Simulation summary

We ran PBEsol ΔSCF on r2SCAN+rVV10 geometries on an O atom (in C10H12HfLaO3; bonded to H and Hf; accepting an H bond from O) of the adsorbed product of the step Hf-O-H* + LaCp3 → Hf-O-La(C5H5)2* + CpH (earlier: HfCl4 binds at O-H and loses Cl as HCl, then H2O replaces the grafted group's Cl with OH, releasing HCl (three times)) on SiO₂(101) (α-cristobalite, single SiOH: 4.9 nm⁻²) (surface concentration Γ = 0.61 nm⁻²) (remark: its lab check passed, but had no case like this; the product may have lower forms) and found that its O 1s XPS binding energy referred to the vacuum level of the surface before adsorption and calibrated to a single measured peak is 537.68 eV and its oxygen 1s core-electron binding energy shift (ΔCEBE) from the same level in the substrate is -0.26 eV. We ran PBEsol ΔSCF on r2SCAN+rVV10 geometries on a surface O atom (bonded to 2 Al, and to Mo of the adsorbate; 0.4 Å above the adsorbate-free surface's top heavy atom) beside reacted MoF6 (split into F4Mo (on Al and O) and 2 × F (on Al)) on pristine (0001) facet of α-phase Al₂O₃ (surface concentration Γ = 0.73 nm⁻²) (remark: its lab check passed, but had no case like this; other products may be lower; less sure, as electrons probably drifted into a level that the hole pulls down) and found that its O 1s XPS binding energy referred to the vacuum level of the surface before adsorption and calibrated to a single measured peak is 537.04 eV and its oxygen 1s core-electron binding energy shift (ΔCEBE) from the same level in the substrate is 1.58 eV.